Simulation summary

orthorhombic LiKO (Cmce); PBEsol+D3(BJ) (remark: doubtful: it includes the strain energy of another functional's geometry); ΔEf -1.54 eV per atom
tetragonal PdPt2Ti2 (P4/mbm); DFT (LDA) (remark: doubtful: it includes the strain energy of another functional's geometry); ΔEf -0.78 eV per atom
orthorhombic AgAuLa2Mg4 (Amm2); PET-OMAD-S (machine-learned potential); ΔEf -0.34 eV per atom
tetragonal Pt2ZrSi2 (P4/nmm); r2SCAN-L (remark: doubtful: it includes the strain energy of another functional's geometry); ΔEf -0.80 eV per atom
RbNaZnS2 (C2/c); DFT-r2SCAN; ΔEf -1.23 eV per atom
NiIn2 (Fddd); DFT-r2SCAN; ΔEf -0.16 eV per atom
monoclinic WTa4Se10 (Cm), freestanding sheet, 1 layer; MS-B86bl (remark: doubtful: it includes the strain energy of another functional's geometry); ΔEf -0.71 eV per atom
Ca3Pd2Ga3Ge (P-62m); DFT-PBEsol; ΔEf -0.62 eV per atom
cubic Cu3Ti3O (Fd-3m); SevenNet-l3i5 (machine-learned potential); ΔEf -0.86 eV per atom
monoclinic InPt2SrSb (P21/m); rev-vdW-DF2 (remark: doubtful: it includes the strain energy of another functional's geometry); ΔEf -0.68 eV per atom
monoclinic cadmium pyrotantalate (C2/m); DFT-r2SCAN; ΔEf -2.44 eV per atom
monoclinic Hg4ZnMgSe6 (Cm); DFT-HSE06; ΔEf -0.58 eV per atom